Simulation summary

Calculations on Ge2 Ir1 La4 (C2/m, No. 12) with r2SCAN yield a J_s of 0.017 T and a Fermi-level spin polarization of 3 %. Calculations on Al2 Mo1 Pt9 (P4/mmm, No. 123) with r²SCAN + spin-orbit coupling yield a magnetocrystalline anisotropy constant of 0.41 MJ/m³ and a MAE of 0.46 meV per magnetic atom. With r2SCAN, we obtain for Ga1 Nb1 O6 Sr2 (C2/m, No. 12) a closest Ga–O contact distance of 1.98 Å, a closest Nb–O contact distance of 1.98 Å and a closest Sr–O contact distance of 2.59 Å. Calculations on C8H7CuO2S (Pc, No. 7) with r²SCAN+rVV10 shifted to the HSE06 gap yield a static refractive index n(0) of 1.96, an optical dielectric constant of 3.83, a n at 589 nm of 2.06, a long-wavelength birefringence of 0.400, a birefringence Δn at 589 nm of 0.512 and an absorption threshold for vertical transitions at α = 1 μm⁻¹ of 2.62 eV. Calculations on Pa1 Rb3 Te4 (Cmmm, No. 65) with r²SCAN+rVV10 yield a 4p orbital population per Rb atom (occupied states) of 6.0, an occupied Rb 4p band centre relative to the VBM of -11.02 eV, a 6d orbital population per Pa atom (occupied states) of 2.8, a 5f orbital population per Pa atom (occupied states) of 1.7, an occupied Pa 5f band centre relative to the VBM of -0.94 eV and a 5s orbital population per Te atom (occupied states) of 1.7. Calculations on Mg6Ga5Ge (Cmmm) with r2SCAN yield an average Bader charge of Mg of 1.53 e, an average Bader charge of Ga of -1.48 e and an average Bader charge of Ge of -1.78 e. With r2SCAN, we obtain for Ag1 Ga1 O4 Pt1 (Imma, No. 74) a first-order pressure coefficient of the electronic gap of -1.3 meV/GPa, a theoretical dE_g/d ln V of 0.22 eV, a theoretical volume deformation potential of the minimum direct band gap of -2.12 eV and a bulk modulus of 161 GPa. With r2SCAN, we obtain for Ba1 Eu2 O5 Pt1 (P-4b2, No. 117) an abs(m_spin) on Eu (SOC) of 6.05 μB and a net spin magnetisation including spin-orbit coupling of 12.00 μB per formula unit. With r²SCAN+rVV10, we obtain for As1 Ba6 Bi2 N1 (P21/c, No. 14) an energy separation ΔE to the next valence band of 0.00 eV. Calculations on C16H13N3O5 (P21, No. 4) with r²SCAN+rVV10 yield a 2p orbital population per C atom (occupied states) of 2.7, an occupied C 2p band centre relative to the VBM of -4.49 eV, a 1s orbital population per H atom (occupied states) of 0.7, an occupied H 1s band centre relative to the VBM of -5.35 eV, a 2p orbital population per O atom (occupied states) of 4.4 and an occupied O 2p band centre relative to the VBM of -3.48 eV. Calculations on Hf4TiRh3 (Pmmm) with r2SCAN yield a magnetic moment per atom of 0.00 μB per atom. Calculations on Ba1 Cu1 F7 Zn1 (P21/c, No. 14) with r2SCAN yield a magnitude of the Cu quadrupole coupling constant of 8.72 MHz, a Cu NQR frequency ν_NQR (highest line) of 4.40 MHz, a V_zz at the Zn nucleus of -4.56 ×10²¹ V/m², an EFG asymmetry parameter η at the Zn site of 0.10, a magnitude of the Zn quadrupole coupling constant of 13.5 MHz and a Zn NQR frequency ν_NQR (highest line) of 4.03 MHz. With r2SCAN, we obtain for pyrochlore Eu2Ir2O7 a magnetic moment per atom of 1.17 μB per atom. Calculations on Li2 Mg1 Si1 (P-43m, No. 215) with r2SCAN yield a 3p orbital population per Si atom (occupied states) of 4.4 and an occupied Si 3p band centre relative to the VBM of -2.25 eV. With r²SCAN shifted to the HSE06 gap, we obtain for PbPtCrO6 (P-31c) a static refractive index n(0) of 3.22, an optical dielectric constant of 10.4, a n at 589 nm of 3.42, a long-wavelength birefringence of 0.062, a birefringence Δn at 589 nm of 0.666 and an absorption threshold for vertical transitions at α = 1 μm⁻¹ of 1.42 eV. With r2SCAN, we obtain for Ga3 Mg3 Rh2 (Cmcm, No. 63) a ΔE_f of -0.47 eV/atom.